At the r²SCAN+rVV10 level, SiH2(NMe2)2 adsorbed on bare Cu(111) (molecular adsorption, coverage 1.14 nm⁻²) shows a shortest bond from adsorbate Si to surface Cu of 2.33 Å, a shortest bond from adsorbate N to surface Cu of 2.23 Å, a shortest bond from adsorbate H to surface Cu of 1.64 Å, a largest change in Si-H bond length on adsorption of 0.139 Å, a largest change in Si-N bond length on adsorption of 0.077 Å and a largest change in C-N bond length on adsorption of 0.024 Å.